DFT results

The (102) surface of MnCo2Ga3 (space group P4/mmm) was studied in DFT-r2SCAN, where its work function equals 4.46 eV. Within DFT-r2SCAN, the (101) surface of MnCo (space group P4/mmm) is found to have a work function of 4.68 eV. Within r²SCAN+D4, AlSb<sub>24</sub>As<sub>7</sub>S<sub>48</sub> (space group Cm, monoclinic) is found to have a volume of 24.6 Å³/atom. MnGa<sub>2</sub>F<sub>6</sub> (space group C2/c, monoclinic) was studied in DFT-r2SCAN, where its formation energy equals -2.65 eV/atom. Zn12ZrGe5O24 (space group P1) was studied in r²SCANh, where its net magnetic moment equals 0.00 μB/atom. The (100) surface of Ti5Ge (space group Cmmm) was studied in DFT-r2SCAN, where its work function equals 3.77 eV. Sr2CaTi3O9 (space group P4/mmm) was studied in r²SCAN+rVV10, where its electrons' distance to the next band at their edge equals 0.00 eV, its holes' least distance to the next band, among the states near their edge equals 0.00 eV, its hole mass in the lightest direction equals 1.84 mₑ, its hole mass in the heaviest direction equals 1.87 mₑ, its distance from the holes' edge to the other spin's equals 0.00 eV and its holes' distance to the next band at their edge equals 0.00 eV. Bi<sub>16</sub>Sc<sub>15</sub>NbO<sub>48</sub> (space group P1, triclinic) was studied in DFT-HSE06, where its calculated band gap equals 1.37 eV. Within DFT-r2SCAN, La2PdGa7 (space group P4mm) is found to have a volume of 20.1 Å³/atom. tetragonal YC2 (space group I4/mmm) was studied in r²SCAN+rVV10, where its shear modulus equals 48 GPa and its Young's modulus equals 128 GPa. Within DFT-r2SCAN, YNbGe (space group P4/nmm, tetragonal) is found to have a density of 6.63 g/cm³, an energy above competing phases of -37 meV/atom, a cohesive energy of 5.57 eV/atom and a states at Fermi level of 0.32 per eV per atom. a (01-18)-oriented Li<sub>2</sub>AgGa<sub>2</sub> surface (space group R-3m, rhombohedral) was studied in DFT-r2SCAN, where its surface energy equals 0.67 J/m2. Er<sub>2</sub>GeS (space group R-3m, rhombohedral) was studied in DFT-r2SCAN (remark: 4f moments left out), where its net magnetic moment equals 0.00 μB/atom. a (101)-oriented Bi<sub>2</sub>TeS<sub>5</sub> surface (space group Pmmn, orthorhombic) was studied in r²SCAN+rVV10, where its surface energy equals 0.27 J/m2. Within DFT-r2SCAN, hexatitanic acid (Ti<sub>6</sub>O<sub>11</sub>(OH)<sub>2</sub>) (space group C2/m, monoclinic) is found to have a density of 3.26 g/cm³, an energy above competing phases of 36 meV/atom and a cohesive energy of 6.27 eV/atom. Within DFT-r2SCAN, a dilute Au solute in MgZr5N6 (space group C2/m) is found to have a heat of solution of Au of 3.47 eV, a heat of solution of Au at saturation of 3.47 eV and a change of volume by one atom of Au of 4.9 Å³.